Computed values

Calculations on GeSiTi (space group #63) with r2SCAN meta-GGA yield a mean Bader basin volume V_Bader of Ti of 10.2 Å3, a mean Bader basin volume V_Bader of Ge of 18.8 Å3 and a mean Bader basin volume V_Bader of Si of 16.4 Å3. Calculations on CdCu2S2Se2Sn (space group #42) with r2SCAN meta-GGA yield a mean Bader basin volume V_Bader of Cu of 14.9 Å3, a mean Bader basin volume V_Bader of Cd of 20.7 Å3, a mean Bader basin volume V_Bader of Sn of 20.5 Å3, a mean Bader basin volume V_Bader of Se of 29.8 Å3 and a mean Bader basin volume V_Bader of S of 25.9 Å3. With r2SCAN meta-GGA, we obtain for Cl2F4IrK (space group #132) a mean Bader basin volume V_Bader of K of 21.2 Å3, a mean Bader basin volume V_Bader of Ir of 11.7 Å3, a mean Bader basin volume V_Bader of Cl of 28.8 Å3 and a mean Bader basin volume V_Bader of F of 16.5 Å3. Calculations on AgNZr2 (space group #63) with r2SCAN meta-GGA yield a mean Bader basin volume V_Bader of Zr of 14.8 Å3, a mean Bader basin volume V_Bader of Ag of 23.1 Å3 and a mean Bader basin volume V_Bader of N of 12.3 Å3. Calculations on AsIrLa4Se2 (space group #10) with r²SCAN+rVV10 yield a mean Bader basin volume V_Bader of La of 22.8 Å3, a mean Bader basin volume V_Bader of Ir of 34.0 Å3, a mean Bader basin volume V_Bader of As of 34.1 Å3 and a mean Bader basin volume V_Bader of Se of 34.3 Å3. With r²SCAN+rVV10, we obtain for Cl8Li2OsPb (space group #2) a mean Bader basin volume V_Bader of Li of 3.8 Å3, a mean Bader basin volume V_Bader of Pb of 24.6 Å3, a mean Bader basin volume V_Bader of Os of 13.8 Å3 and a mean Bader basin volume V_Bader of Cl of 30.1 Å3. With r2SCAN meta-GGA, we obtain for CoSi2U (space group #63) a mean Bader basin volume V_Bader of U of 19.9 Å3, a mean Bader basin volume V_Bader of Co of 13.8 Å3 and a mean Bader basin volume V_Bader of Si of 15.3 Å3. Calculations on La3Ir2Pt2Ge4 (space group Immm) with r2SCAN meta-GGA yield a mean Bader basin volume V_Bader of La of 21.0 Å3, a mean Bader basin volume V_Bader of Ir of 21.1 Å3, a mean Bader basin volume V_Bader of Pt of 26.1 Å3 and a mean Bader basin volume V_Bader of Ge of 18.0 Å3. Calculations on MnNi3Ge2 (space group P63/mmc) with r2SCAN meta-GGA yield a mean Bader basin volume V_Bader of Mn of 10.8 Å3, a mean Bader basin volume V_Bader of Ni of 11.8 Å3 and a mean Bader basin volume V_Bader of Ge of 14.1 Å3. Calculations on Ca2Mg6Zn (space group #12) with r2SCAN meta-GGA yield a mean Bader basin volume V_Bader of Ca of 17.5 Å3, a mean Bader basin volume V_Bader of Mg of 24.2 Å3 and a mean Bader basin volume V_Bader of Zn of 49.5 Å3. Calculations on lithium indium pyrophosphate (space group #4) with r2SCAN meta-GGA yield a mean Bader basin volume V_Bader of Li of 3.5 Å3, a mean Bader basin volume V_Bader of In of 11.3 Å3, a mean Bader basin volume V_Bader of P of 2.8 Å3 and a mean Bader basin volume V_Bader of O of 16.6 Å3. With r²SCAN+rVV10, we obtain for Br4H2Ra (space group #43) a mean Bader basin volume V_Bader of Ra of 32.7 Å3, a mean Bader basin volume V_Bader of H of 4.0 Å3 and a mean Bader basin volume V_Bader of Br of 37.8 Å3. Calculations on Cu3Ti8S16 (space group C2/m) with r2SCAN meta-GGA yield a mean Bader basin volume V_Bader of Cu of 11.0 Å3, a mean Bader basin volume V_Bader of Ti of 8.9 Å3 and a mean Bader basin volume V_Bader of S of 23.0 Å3. With r2SCAN meta-GGA, we obtain for As3Co5Sr (space group #63) a mean Bader basin volume V_Bader of Sr of 17.6 Å3, a mean Bader basin volume V_Bader of Co of 12.3 Å3 and a mean Bader basin volume V_Bader of As of 18.7 Å3. With r2SCAN meta-GGA, we obtain for CoGa2 (space group #139) a mean Bader basin volume V_Bader of Co of 13.7 Å3 and a mean Bader basin volume V_Bader of Ga of 15.3 Å3. Calculations on CmBr2Cl (space group #6) with r²SCAN+rVV10 yield an average Bader volume of Cm of 18.9 Å3, a mean Bader basin volume V_Bader of Br of 31.4 Å3 and a mean Bader basin volume V_Bader of Cl of 25.9 Å3.